DFT results

* Sb on the Si site at the (101) twin boundary in MnP-type NiSi, substitutional at a Si site 3.2 Å from the GB plane, one solute per 1.01 nm²: r2SCAN (remark: not checked against measurements) impurity segregation energy with respect to a substitutional lattice site in bulk NiSi (negative if bound) -0.25 eV